[r2SCAN on r2SCAN+rVV10 geometries] clean (0001) surface of ruthenium, surface Ru atom (bonded to 9 Ru, and to 2 C and Cr of the adsorbate; 0.2 Å above the adsorbate-free surface's top heavy atom; one of 3 alike) beside intact adsorbed Cr(CO)6, at a coverage of 0.99/nm² (remark: at best metastable, as a reacted form is lower): Bader charge of Ru (ground state) = 0.13 e, Bader charge of Ru (with the core hole, counting its charge) = -0.16 e